First-principles data

[rev-vdW-DF2] CoCp(CO)2 adsorbed on Co/Si-terminated CoSi(100) precovered with 15.4 H per nm², 1.56 nm² of surface per periodic cell: shortest bond from adsorbate Co to surface Si = 2.44 Å, shortest bond from adsorbate Co to surface Co = 2.64 Å, shortest bond from adsorbate C to surface Co = 1.81 Å, longest Co-C bond length within the adsorbate = 2.15 Å, longest C-C bond length within the adsorbate = 1.45 Å, longest C-O bond length within the adsorbate = 1.19 Å
[DFT-HSE06] sapphire (Al2O3), C–F defect pair (CAl–FO), charge +1, spin 1/2, about C1 symmetry, nucleus: Al with 5 O at 1.83 to 2.13 Å and 1 F at 1.85 Å, 3.17 Å from the atom with the most spin: quadrupole coupling eQVzz/h of ²⁷Al = -6.85 MHz, field-gradient asymmetry η = 0.31, net spin on the atom (in its Voronoi cell) = 0.007 electrons, net s spin on the atom (in its PAW sphere) = 0.002 electrons, net p spin on the atom (in its PAW sphere) = 0.003 electrons, net d spin on the atom (in its PAW sphere) = 0.001 electrons
[r2SCAN on HSE06 geometries] B1 MgO, Li–N defect pair (LiMg–NO), charge +1, spin 1/2, about C1 symmetry, nucleus: Li with 1 N at 1.90 Å and 5 O at 1.92 to 2.30 Å, part of the defect, 1.9 Å from the atom with the most spin (remark: this charge is never the stable one): isotropic ⁷Li hyperfine coupling a = -3.23 MHz, axial ⁷Li hyperfine coupling b (A∥ = a + 2b) = 2.55 MHz, quadrupole coupling eQVzz/h of ⁷Li = 0.19 MHz, net spin on the atom (in its Voronoi cell) = -0.003 electrons
[DFT-PBEsol] (101) surface of α-cristobalite SiO2 with 4.9 Q³ silanols/nm², band of the antisymmetric Hf-N stretch of N bonded to two C and Hf (mixed with the rock of CH3 bonded to N; symmetric N-C stretch of CH3 bonded to N; one mode per cell) at the reacting site after the step Ge-O-H* + Hf(NMe2)4 → Ge-O-Hf(NMe2)3* + HNMe2 (earlier: GeCl4 binds at O-H and loses Cl as HCl, then H2O replaces the grafted group's Cl with OH, releasing HCl (three times)), cell covering 1.6 square nanometres (remark: such values missed their lab check in r2SCAN+rVV10; the product may have lower forms): harmonic wavenumber = 529 cm-1
[DFT-r2SCAN] NiAl (CsCl prototype), Σ5 (210)[001] symmetric tilt GB, P on Al site, Al substitutional site, 3.5 Å off the boundary plane, 1 solute/0.73 nm² (remark: not checked against measurements): segregation energy from a substitutional site in bulk NiAl (negative if bound) = -0.30 eV
[DFT-PBEsol] transport of a substitutional Nb atom with an accompanying vacancy on the Al sublattice along the Σ3 (111)[1-10] symmetric tilt grain boundary of CsCl-prototype IrAl (remark: not checked against measurements): segregation energy from the same defect in bulk IrAl (negative if bound) = -0.52 eV
[LAK on r2SCAN geometries] InGaZnO4 (amorphous, quench rate = 3 K/ps), O atom (bonded to 2 Ga and 2 Zn; 3.76 Å from the defect) at interstitial H (charge +1; as a hydroxyl; nearest metals Ga at 2.2 Å, Zn at 2.4 Å, Zn at 2.4 Å, Zn at 2.5 Å and In at 2.7 Å) (remark: such values missed their lab check; a learned potential made the glass): quadrupole coupling C_Q of ¹⁷O = 3.64 MHz
[G0W0 from r2SCAN + r2SCAN relaxation energies] monoclinic ZrO2, Be-for-Zr substitution (BeZr) (remark: the host's gap may be too narrow; the carriers probably lie mostly on the host's atoms; not converged with the cell's size; not checked against measurements): transition level above valence band (+2/+1) = 1.29 eV
[DFT-r2SCAN] O vacancy with 2 F atoms added near the interface between Si4O5N2 and Si(001), 1.5 Å from interface 1 on the amorphous Si4O5N2 side (remark: one site in one model; shallow levels aren't counted): stable charge across the gap of Si = 0.00 e
[DFT-r2SCAN] amorphous mixed oxide of indium, gallium and zinc in the atomic proportions 3:1:1, O atom (bonded to 3 In at 2.06 to 2.14 Å), quenched sample no. 6, free of defects (remark: such values missed their lab check; a learned potential made the glass; the sign means little, as η is near 1): quadrupole coupling C_Q of ¹⁷O = 3.72 MHz, field-gradient asymmetry η = 0.98
[RPBE] one Ag atom adsorbed on the Pt(111) slab with an applied equibiaxial tensile strain of 3% (remark: the same calculation in r2SCAN+rVV10 missed its lab check on metal adatoms; the program warned about an electronic state): adsorption energy from the free atom (negative if bound) = -2.202 eV
[DFT-HSE06] BN [F-43m], C on N's site next to C on N's site, charge -1, spin 1/2, about C2v symmetry, nucleus: B with 2 N at 1.55 Å and 2 C at 1.62 Å, 1.62 Å from the atom with the most spin (remark: in a test radical the isotropic part was over 25% off the all-electron value): principal ¹¹B hyperfine value (smallest in size) = 9.14 MHz, principal ¹¹B hyperfine value (middle in size) = -37.2 MHz, principal ¹¹B hyperfine value (largest in size) = -40.3 MHz, core-polarization part of the isotropic ¹¹B hyperfine coupling = -20.1 MHz